DFT results

PBEsol predicts that the (10-10) face of CuGe₂Pt₃Sc₃ [P-62m, hexagonal] (slab thickness = 17.0 Å) has a work function Φ of 3.94 eV.
r2SCAN gives As substituting for P (next to 2 Hf and 4 Zr) in HfZr3P4 [Pm-3m] (1 in 16) a density of electronic states g(E) within roughly 0.4 eV on either side of the Fermi level of 0.435 states/eV per atom.
PET-OMat-S (machine-learned potential) gives V_S (q = 0) (site 4 of 4) in CdS (cadmium(II) sulfide) [R3m, rhombohedral] (32-atom simulation cell, Cd-rich chemical potentials) a ΔEf of 1.38 eV.
r2SCAN predicts that the (10-10) face of In₂Pd₂Sc [P-3m1, trigonal] (slab thickness = 11.8 Å) has a density of electronic states g(E) within roughly 0.2 eV on either side of the Fermi level of 0.516 states/eV per atom.
vdW-DF-cx gives AsGaIn₃N₃ [Pm, monoclinic] a density of electronic states g(E) within roughly 0.4 eV on either side of the Fermi level of 0.093 states/eV per atom.
LDA predicts that a 2D form of Se₈Sn₃Te [R-3m, rhombohedral] (2L) has an electron affinity of 5.72 eV.
HSE06 gives a (100)-cut slab of InSeTl (roughly 11 angstroms thick, using the ordered phase's crystallographic axes, outermost thallium atoms replaced by cesium) a calculated smallest valence-to-conduction band gap at the same k-point of 0.706 eV.
r2SCAN predicts that MgCd2Zn2S5 [Cm] has a cell volume per atom of 22.3 Å3/atom.
HSE06 predicts that Co₂InNb₂ [P4/mbm, tetragonal] has a density of electronic states g(E) within roughly 0.2 eV on either side of the Fermi level of 0.556 states/eV per atom.
HSEsol gives the (11-20) face of O₆Pb₃Sn [R-3, rhombohedral] (slab thickness = 8.9 Å) (remark: doubtful: the cells may differ in a second way, such as a distortion that only some of them made, so their differences needn't come from the stated change) a calculated smallest valence-to-conduction band gap at the same k-point of 2.228 eV.
PBEsol gives AgAu₂BaGa [I-4m2, tetragonal] (remark: without LO-TO splitting) a highest optical phonon frequency at Γ of 144 cm⁻¹.
MACE-MPA-0 (machine-learned potential) predicts that C₁₀Hf₃Ta₄TiV₂ [Pm, monoclinic] has a transverse elastic wave velocity in the polycrystal of 4.213 km/s and a θD from the mean sound velocity of 623.7 K.
r2SCAN predicts that Ca_Y (next to 1 Sc, 8 Y and 4 Zn) in ScY₂Zn [P4mm, tetragonal] (1/16 substitution) has a density of electronic states g(E) within roughly 0.4 eV on either side of the Fermi level of 1.174 states/eV per atom.
SevenNet-l3i5 (machine-learned potential) gives the (100) face of CCrGeMn₂ [I4/mcm, tetragonal] (slab thickness = 10.4 Å) an E_surf of 1.69 J/m2.
PBEsol predicts that Co₅Mg₂Ru₃Zr₆ [Pm, monoclinic] has a density of electronic states g(E) within roughly 0.4 eV on either side of the Fermi level of 0.576 states/eV per atom, an electron spin polarization in an energy window around EF of 7.94 %, a maximum local spin moment of 0.390 μ_B and a mixing enthalpy with respect to R-3m MgZr₃Ru₄ and R-3m MgZr₃Co₄ of -4.55 meV atom⁻¹.
r2SCAN predicts that Al substituting for Pt (next to 9 Cu and 3 Pt) in PtCu [Pmc21] (1 in 12) has a unit-cell parameter a of 3.799 Å, a length of lattice vector b of 7.983 Å, a unit-cell edge length c of 5.330 Å, a mean dopant-site bond length (CN = 12) of 2.638 Å and a per-atom volume change ΔV/V0 of -0.401 %.
r2SCAN gives the (001) surface of ZrMoGe [Pnma] (8.3 Å film) a work function Φ of 4.17 eV.
r²SCAN+SOC gives Hf2TaRu [P4/mmm] a cell volume per atom of 18.4 Å3/atom.
r²SCAN+D3(BJ)+SOC gives Hg_In in L12 InPt₃ (1/8 substitution) a density of electronic states g(E) within roughly 0.4 eV on either side of the Fermi level of 0.693 states/eV per atom.
BLYP predicts that VWCo2Ge2 [Pmn21] (remark: doubtful: it includes the strain energy of another functional's geometry) has a mixing enthalpy with respect to Pnma VCoGe and Pnma WCoGe of -2.469 meV atom⁻¹.
r²SCAN+D3(BJ)-ATM+SOC predicts that Br_S in Hf₂SSe₅Ti [P3m1, trigonal] (1/4 substitution) (remark: doubtful: it includes the strain energy of another functional's geometry) has a substitution energy of 0.51 eV.
PBEsol gives ordered In₀.₅Al₀.₅Ag₃ [P4/mmm, tetragonal] (remark: doubtful: two programs disagree under PBEsol) a refractive index at a wavelength of 193 nm of 0.980.
HSE06 gives V_Ga (q = 0) (4-fold site) in Ca₂Ga₃Pd₄Sb [P-4m2, tetragonal] (30 atoms per supercell) a density of electronic states g(E) within roughly 0.4 eV on either side of the Fermi level of 0.374 states/eV per atom.
HSE06 gives V_Zr (q = 0) (site 1 of 5) in C₃Hf₂N₄Zr₅ [Cm, monoclinic] (42 atoms per supercell) a density of electronic states g(E) within roughly 0.4 eV on either side of the Fermi level of 0.179 states/eV per atom.